compound  symmetry  method  formation energy [eV/atom]
TaFe2Cu3  P6/mmm  GGA-PBEsol  0.25
tetragonal lanthanum copper oxysulfide  #129  r²SCAN  -2.28